Formula & Symmetry & Case & Theory & Average volume per atom [Å³ per atom] \\
\hline
NaInGeO4 & I-4 & - & SevenNet-l3i5 (machine-learned potential) & 16.9 \\
B5N4As & Imm2 & - & GFN1-xTB (tight binding) & 7.3 \\
C6Br4O6Ru2 & C2/m & pressurized to 0.5 GPa & r2SCAN+rVV10 & 18.3 \\
CuFe4Cr & F-43m & - & r²SCAN & 13.1 \\
AlSiS & R-3m & - & optB88-vdW & 21.7 \\
Au2V5Zr & P-4m2 & - & PET-OMat-S (machine-learned potential) & 15.6 \\
ZnLi2GeTe4 & I-42m & - & r²SCAN & 29.5 \\
Li3OI & Pm-3m & - & r²SCAN & 14.0 \\